Computed values

Crystal & System & Theory & Remark & Excess activation energy of vacancy-mediated hopping over Ta's own (hop barrier difference less vacancy binding) [eV] \\
\hline
Au on Ta's site in amorphous Ta4N5 & mean over sites & RPBE on r2SCAN geometries & not checked against measurements; a learned potential made the glass; some hops differ from the host atom's; only 1 site gave a value; sites were chosen for an easy hop of the host's atom & 0.65 \\
Mo-for-Ta substitution in amorphous Ru$_{50}$Ta$_{50}$ & averaged over the different sites & r²SCAN & this method missed its lab check; a learned potential made the glass; only 2 sites gave a value; sites were chosen for an easy hop of the host's atom & 0.32 \\
Ag-for-Ta substitution in amorphous TaC & averaged over the different sites & PBEsol on r2SCAN geometries & not checked against measurements; a learned potential made the glass; some hops differ from the host atom's; other atoms move most in some hops; some hops don't start from their lowest state; only 2 sites gave a value; sites were chosen for an easy hop of the host's atom & -1.13 \\
Au-for-Ta substitution in amorphous Ru$_{50}$Ta$_{50}$ & averaged over the different sites & PBEsol on r2SCAN geometries & the same calculation in r2SCAN missed its lab check; a learned potential made the glass; only 2 sites gave a value; sites were chosen for an easy hop of the host's atom & -0.06 \\
Si-for-Ta substitution in amorphous Cu$_{50}$Ta$_{50}$ & averaged over the different sites & PBEsol on r2SCAN geometries & the same calculation in r2SCAN missed its lab check; a learned potential made the glass; only 1 site gave a value; sites were chosen for an easy hop of the host's atom & 0.18 \\
Pd on Ta's site in amorphous Ru50Ta50 & mean over sites & RPBE on r2SCAN geometries & the same calculation in r2SCAN missed its lab check; a learned potential made the glass; only 2 sites gave a value; sites were chosen for an easy hop of the host's atom & 0.17 \\
Sn-for-Ta substitution in amorphous Ta$_4$N$_5$ & averaged over the different sites & RPBE on r2SCAN geometries & not checked against measurements; a learned potential made the glass; only 1 site gave a value; sites were chosen for an easy hop of the host's atom & -0.91 \\
Y-for-Ta substitution in amorphous Ta$_2$N & averaged over the different sites & r²SCAN & not checked against measurements; a learned potential made the glass; some hops end in hardly any well; only 1 site gave a value; sites were chosen for an easy hop of the host's atom & -1.31 \\